Y3Ni2Ge2 in Immm; r2SCAN meta-GGA; elastic stiffness C44 24.6 GPa; elastic stiffness C55 46.4 GPa; elastic stiffness C66 64.4 GPa
HfTi2N3 in Immm; r2SCAN meta-GGA; elastic stiffness C11 514 GPa; elastic stiffness C12 135 GPa; elastic stiffness C13 177 GPa; elastic stiffness C22 607 GPa; elastic stiffness C23 146 GPa; elastic stiffness C33 490 GPa
Cu2F8Sr in No. 12; r2SCAN+rVV10; elastic stiffness C46 2.7 GPa
KInP2S7 in C2; r2SCAN meta-GGA; elastic stiffness C44 4.3 GPa; elastic stiffness C55 2.5 GPa; elastic stiffness C66 15.2 GPa; elastic stiffness C15 3.7 GPa; elastic stiffness C25 -0.9 GPa; elastic stiffness C35 1.4 GPa
dilead silicate in No. 2; r2SCAN meta-GGA; elastic stiffness C11 97.3 GPa; elastic stiffness C12 30.0 GPa; elastic stiffness C13 22.8 GPa; elastic stiffness C22 104 GPa; elastic stiffness C23 20.8 GPa; elastic stiffness C33 123 GPa
B4MgNi in No. 65; r2SCAN meta-GGA; elastic stiffness C11 488 GPa; elastic stiffness C12 89.6 GPa; elastic stiffness C13 75.9 GPa; elastic stiffness C22 453 GPa; elastic stiffness C23 94.6 GPa; elastic stiffness C33 312 GPa
Zn2SnSiP4 in I-4; r2SCAN meta-GGA; elastic stiffness C11 128 GPa; elastic stiffness C12 57.4 GPa; elastic stiffness C13 60.7 GPa; elastic stiffness C33 128 GPa; elastic stiffness C44 65.1 GPa; elastic stiffness C66 63.3 GPa
C2HoMo in No. 62; r2SCAN meta-GGA; elastic stiffness C44 123 GPa; elastic stiffness C55 137 GPa; elastic stiffness C66 124 GPa
MgZr5 in No. 123; r2SCAN meta-GGA; elastic stiffness C11 132 GPa; elastic stiffness C12 34.0 GPa; elastic stiffness C13 60.7 GPa; elastic stiffness C33 94.6 GPa; elastic stiffness C44 51.3 GPa; elastic stiffness C66 24.7 GPa
BaIr4La8 in No. 12; r2SCAN meta-GGA; elastic stiffness C44 18.5 GPa; elastic stiffness C55 3.4 GPa; elastic stiffness C66 13.6 GPa; elastic stiffness C15 1.2 GPa; elastic stiffness C25 6.5 GPa; elastic stiffness C35 1.0 GPa
Ga4MgMnSe8 in No. 5; r2SCAN+rVV10; elastic stiffness C11 69.6 GPa; elastic stiffness C12 35.4 GPa; elastic stiffness C13 15.4 GPa; elastic stiffness C22 60.4 GPa; elastic stiffness C23 35.4 GPa; elastic stiffness C33 69.6 GPa
Sc4InBiN2 in P-6m2; r2SCAN meta-GGA; elastic stiffness C11 208 GPa; elastic stiffness C12 71.2 GPa; elastic stiffness C13 52.8 GPa; elastic stiffness C33 201 GPa; elastic stiffness C44 54.8 GPa
NbVNi6 in Pmm2; r2SCAN meta-GGA; elastic stiffness C11 397 GPa; elastic stiffness C12 141 GPa; elastic stiffness C13 161 GPa; elastic stiffness C22 396 GPa; elastic stiffness C23 168 GPa; elastic stiffness C33 375 GPa
C5H10N2O2 in P21/c; r2SCAN+rVV10; elastic stiffness C46 1.5 GPa
fenaksite (FeKNaO10Si4); r2SCAN+U; elastic stiffness C44 32.5 GPa; elastic stiffness C55 32.4 GPa; elastic stiffness C66 31.1 GPa; elastic stiffness C14 2.4 GPa; elastic stiffness C15 -5.6 GPa; elastic stiffness C16 -11.7 GPa
Cl3La3O7Si2 in No. 4; r2SCAN meta-GGA; elastic stiffness C46 -3.1 GPa